Simulation summary

Within PBEsol on HSE06 geometries, the Al_B–Be_B center in h-boron nitride (at the measured lattice, charge 0, spin 1/2, about C1 symmetry, nucleus: N with 2 B at 1.42 Å and 1 Al at 1.77 Å, 2.7 Å from the atom with the most spin) is found to have an isotropic ¹⁴N hfcc of 5.91 MHz, a ¹⁴N anisotropic hyperfine constant b (A∥ = a + 2b) of 4.30 MHz, a ¹⁴N nuclear quadrupole coupling constant of -1.50 MHz and a spin-up minus spin-down electron count in the atom's Voronoi cell of 0.078 electrons.
Ga on As's site next to a vacancy of As in zinc-blende GaAs (space group F-43m) (charge +2, spin 1/2, about Cs symmetry, nucleus: As with 4 Ga at 2.43 to 2.46 Å, 4.02 Å from the atom with the most spin, mean of 2 alike) was studied in DD-PBE0 on HSE06 geometries (remark: probably depends on the cell's size; rough, as it's sensitive to the k-mesh), where its arsenic-75 quadrupolar coupling constant C_Q equals -12.6 MHz.
The reaction GeH3CH3(g) → GeH2CH3* + H* (dissociative adsorption) at neighbouring atoms of two dimers in one row (bare Ge and bare Ge) on clean Ge(001)-(2×1) surface (periodic surface cell, 2.56 nm²) was studied in transition-state theory on HSE06-D3(BJ)//r2SCAN+rVV10 (remark: r2SCAN+rVV10 missed its lab check on barriers), where its base-10 logarithm of the per-site rate (s⁻¹, per free site) of barrier crossing from the gas at 1 Torr and 300 °C equals 0.5, its base-10 logarithm of the per-site rate (s⁻¹, per free site) of barrier crossing from the gas at 1 Torr and 400 °C equals 0.7, its base-10 logarithm of the per-site rate (s⁻¹, per free site) of barrier crossing from the gas at 1 Torr and 500 °C equals 0.8, its common logarithm of the rate constant in s⁻¹ for the adsorbed reactant to cross the barrier at 300 °C equals 5.8, its common logarithm of the rate constant in s⁻¹ for the adsorbed reactant to cross the barrier at 400 °C equals 6.8 and its common logarithm of the rate constant in s⁻¹ for the adsorbed reactant to cross the barrier at 500 °C equals 7.5.
Within RPBE//rev-vdW-DF2, CH3CH(CH3)OH* → CH3C(CH3)OH* + H* on Ru(0001) with 2.9 trimethylenemethane units per nm² preadsorbed (1.02 nm² cell, tmm: trimethylenemethane) (remark: the reactant is unbound in this method, so this means little) is found to have an E_a from the adsorbed reactant of 3.01 eV.
Within r2SCAN+rVV10, a C atom (bonded to H and 2 C, and to Rh of the surface; one of 4 alike) of intact adsorbed HfCp(NMe2)3 on adsorbate-free Rh(111) (adsorbed at an areal density of 1.01/nm²) (remark: partly dissociated, with a bond stretched by over 18%) is found to have an internuclear distance of the carbon-hydrogen bond of 1.09 Å, a shortest C–C bond of 1.45 Å, a C-C bond length (max) of 1.49 Å, a d(C–Rh_surf) of 2.19 Å and a perpendicular height above the outermost heavy atom of the adsorbate-free substrate of 2.0 Å.
Within ωB97X-D3(BJ), the gas-phase ligand exchange Ru(C2H5)Cp(CO)2 + SiH2I2 → RuCpI(CO)2 + SiH2ICH2CH3 is found to have a length of the first reactant's ruthenium–carbon bond undergoing reaction of 2.13 Å, a Mayer's bond order for the reacting ruthenium-carbon bond in the first-listed reactant of 0.91, a Hirshfeld partial charge on the Ru atom of the first reactant of 0.33 e, an internuclear distance of the reacting Si–I bond in the second reactant of 2.41 Å, a Mayer bond order (MBO) of the reactive Si–I bond in the second reactant of 1.18 and a Si Hirshfeld charge (reactant 2) of 0.24 e.
Within one-shot HSE06 on r2SCAN+rVV10 orbitals and geometries, a free-standing (011) film of 8 cation layers cut from polar orthorhombic (Pca21) HfO2 (polar axis c, 1×2 cell, with 3 × (OH⁻ added on the positive face and H⁺ added on the negative face) per 74 Å² cell) (remark: not checked against measurements; it may have no barrier to the lower form; sensitive to the arrangement of H; only metastable; the k-mesh can miss a band edge) is found to have an IP (P⁻ surface) of 7.24 eV, an electron affinity of the positive polar surface of 1.92 eV, an E_vac − E_CBM at the negative polar face of 1.76 eV and a theoretical E_gap (counting any surface states) of 5.5 eV.
quicklime (space group Fm-3m, cubic) (under (001)[110] shear, all other stress components relaxed) was studied in r²SCAN, where its shear stress based on instantaneous area at a shear strain γ of 21% equals 12.8 GPa, its shear stress based on instantaneous area at a shear strain γ of 24.5% equals 13.5 GPa, its shear stress based on instantaneous area at a shear strain γ of 28% equals 13.6 GPa and its shear stress based on instantaneous area at a shear strain γ of 31.5% equals 13.3 GPa.
HfH(NH2)Cl2/HfN(100) with mixed Hf/N termination was studied in r2SCAN+rVV10//rev-vdW-DF2 (remark: the same calculation in rev-vdW-DF2 missed its lab check), where its ΔE_form (ref. Hf(s), HCl(g), NH3(g), H2(g)) equals -8.10 eV.
Vacancy-mediated migration of Ir in TiAlN2 (space group I41/amd, tetragonal) (atomically ordered alloy, impurity substituting for nitrogen and paired with a vacant nitrogen site) was studied in optB86b-vdW on r2SCAN geometries (remark: the same calculation in r2SCAN missed its lab check), where its diffusion activation energy at constant vacancy concentration equals 2.39 eV.
A Zn atom (bonded to 4 O; 3.38 Å from the defect) at an O vacancy with one H 2.6 Å away (charge +1; as H on metal; the missing O was bonded to 1 In and 3 Zn; the metals nearest to the vacant site are Zn at 2.4 Å, Zn at 2.6 Å, Zn at 2.7 Å, In at 2.9 Å and Zn at 3.1 Å) in amorphous In-Zn-O with In:Zn = 1:5 was studied in HSE06 on r2SCAN geometries (remark: such values missed their lab check; a learned potential made the glass; includes a lasting rearrangement of the glass), where its nuclear quadrupole coupling constant C_Q of ⁶⁷Zn equals -22.2 MHz.
Within r2SCAN+rVV10 with HSE06 band edges, Ba_Al in aluminum antimonide (remark: not converged with the cell's size; spin-orbit coupling matters here, and is left out; this method missed its lab check) is found to have a (+1/0) thermodynamic transition level above the valence band edge of 0.45 eV and a (+1/0) thermodynamic transition level below the conduction band edge of 1.31 eV.